Calculated properties

r²SCAN gives a neutral Ta vacancy in Ta2WGe3Si3 (space group C2) (27-atom cell, from the pure elements) a defect formation energy of 2.47 eV.
v2-sregTM gives the (10-10) facet of intermetallic Mg3La3IrPd2 (space group No. 189) (6.5 Å thick film) a calculated band gap of 0.00 eV.
PBEsol predicts that Bi2La8Sb3AsTe2 (space group No. 2) has a volume of 33.1 Å³/atom.
HSE03 gives a zirconium-for-scandium substitution in intermetallic Sc3Ir2CoSn3 (space group No. 189) (1 out of 9) a density of states within about 0.4 eV of the Fermi level of 0.255 states/eV per atom, a spin polarisation near the Fermi level of -13.97 %, a net spin moment of the cell of 1.768 μB and a largest spin moment on one atom of 1.075 μB.
PBEsol predicts that the (010) facet of intermetallic Au3Ag4 (space group No. 71) (10.2 Å thick film) has a density of states within about 0.2 eV of the Fermi level of 0.295 states/eV per atom.
HSE06 gives La2GaAl2Ge (lanthanum gallium aluminum germanide) (space group No. 187) a calculated band gap of 0.00 eV.
BEEF-vdW predicts that a neutral niobium-site vacancy (site 3 of 4) in ZrTaNb4N6 (zirconium tantalum niobium nitride) (space group No. 156) (pure-element reservoirs, 48-atom supercell) (remark: doubtful: it includes the strain energy of another functional's geometry) has a defect formation energy of 2.16 eV.
MVS predicts that Ti4Co7Ge6 (titanium cobalt germanide) (space group No. 229) has a density of states within about 0.4 eV of the Fermi level of 0.722 states/eV per atom.
WC gives a sulfur-for-nitrogen substitution (site 1 of 4) in Ti5HfN4O6 (space group No. 8) (1 out of 12) a calculated widest gap near the Fermi level of 1.617 eV and a calculated gap between filled and empty levels of 0.000 eV.
GAM gives intermetallic IrCo3Ni (space group No. 8) a volume of 12.1 Å³/atom.
PBEsol predicts that a nickel-for-tin substitution in LiNbO3-type SnZnO3 (1 out of 8) has a substitution energy of 4.14 eV.
HSE06 predicts that InAl9Sb10 (indium aluminum antimonide) (space group No. 1) has a calculated widest gap near the Fermi level of 1.686 eV and a calculated gap between filled and empty levels of 1.686 eV.
PBEsol predicts that a neutral lead-site vacancy (site 1 of 2) in SrPb3S4 (strontium lead sulfide) (space group No. 65) (pure-element reservoirs, 32-atom supercell) has a defect formation energy of 2.85 eV.
rev-vdW-DF2 predicts that BiSb5S2Te7 (space group No. 1) has a calculated widest gap near the Fermi level of 0.219 eV and a calculated gap between filled and empty levels of 0.219 eV.
HSE06 predicts that Y2ZnAl (space group Amm2) has a density of states within about 0.4 eV of the Fermi level of 0.694 states/eV per atom.
HSE06 predicts that a zirconium-for-scandium substitution in intermetallic ScIrRh6 (space group No. 225) (1 out of 4) has a density of states within about 0.4 eV of the Fermi level of 0.631 states/eV per atom.
PBEsol predicts that B2Al3N5 (space group No. 44) has a shear modulus (Hill average) of 160.9 GPa, a Young's modulus (Hill average) of 397.8 GPa, a Poisson's ratio (Hill average) of 0.236, a Vickers hardness (empirical estimate) of 24.30 GPa, a longitudinal speed of sound in a polycrystal of 11.76 km/s and a transverse speed of sound in a polycrystal of 6.911 km/s.
r2SCAN+D4 predicts that neutral selenium on the gallium site (site 6 of 7) in Ga7AlSe8 (gallium aluminum selenide) (space group No. 156) (48 atoms/cell) has a calculated widest gap near the Fermi level of 0.703 eV and a calculated gap between filled and empty levels of 0.080 eV.
OFR2 gives a neutral C interstitial in CsRbPtC2 (space group P3m1) (30-atom cell, from the pure elements) (remark: doubtful: it includes the strain energy of another functional's geometry) a defect formation energy of 2.58 eV.
r²SCAN gives Zn substituting for Ag in La4Pt3Ag (space group Pmm2) (1 in 4) a density of states within about 0.4 eV of the Fermi level of 0.773 states/eV per atom.
HSE06 gives the (101) facet of intermetallic AgAl8 (space group No. 139) (10.9 Å thick film) a density of states within about 0.2 eV of the Fermi level of 0.391 states/eV per atom.
PBEsol gives Ru2IrSi3 (ruthenium iridium silicide) (space group No. 123) a density of states within about 0.4 eV of the Fermi level of 0.568 states/eV per atom.
HSE06 gives a tantalum-for-iron substitution (site 2 of 2) in 6H-FeBaO3 (space group No. 194) (1 out of 6) a density of states within about 0.4 eV of the Fermi level of 0.003 states/eV per atom, a net spin moment of the cell of 21 μB and a largest spin moment on one atom of 4.088 μB.
HSE06 predicts that a chromium-for-germanium substitution in CaGeO3 perovskite (space group No. 62) (1 out of 8) has a calculated widest gap near the Fermi level of 2.568 eV, a calculated gap between filled and empty levels of 2.568 eV, a net spin moment of the cell of 2 μB and a largest spin moment on one atom of 1.772 μB.
HSE06 predicts that a lead-for-sodium substitution in NaAg3ZrSe4 (sodium silver zirconium selenide) (space group No. 215) (1 out of 4) has a calculated widest gap near the Fermi level of 2.249 eV and a calculated gap between filled and empty levels of 0.000 eV.
LDA gives a tantalum-for-hafnium substitution in Zn2HfO4 (zinc hafnium oxide) (space group No. 55) (1 out of 4) (remark: doubtful: the moment doesn't fit the electron count, so bands are partly filled on this k-mesh) a net spin moment of the cell of 0.562 μB and a largest spin moment on one atom of 0.403 μB.
PBEsol predicts that a (001) film of ZrTaSi (about 7 Å thick (on the ordered crystal's own axes), with Ti for the outermost Zr) has a density of states within about 0.2 eV of the Fermi level of 0.771 states/eV per atom.
PET-OMat-S (machine-learned potential) predicts that LaWB4 (lanthanum tungsten boride) (space group No. 65) has an elastic Debye temperature of 636.5 K.
PET-MAD-S 1.6+D3(BJ) (machine-learned potential) predicts that Zn2HgMgTeSe3 (space group No. 1) has a volume of 26.2 Å³/atom.
PBEsol predicts that a germanium-for-tin substitution in intermetallic La5AuSn2 (space group No. 55) (1 out of 8) has a substitution energy of 0.11 eV.
BEEF-vdW gives La6As3Bi2Sb (space group No. 12) (remark: doubtful: it includes the strain energy of another functional's geometry) an energy of formation of -1.25 eV/atom.
HSE06 predicts that the (10-10) facet of intermetallic Ti2TaRu6Al3 (space group No. 164) (3.7 Å thick film) has a calculated band gap of 0.00 eV.